Calculated properties

| Compound | Space group | Theory | Remark | Excess enthalpy over a mechanical mixture of Cmmm Nb5Bi and Cmmm Ta5Bi [meV per atom] |
|---|---|---|---|---|
| Ta2Nb3Bi intermetallic | Amm2, orthorhombic | LDA | doubtful: it includes the strain energy of another functional's geometry | 23.63 |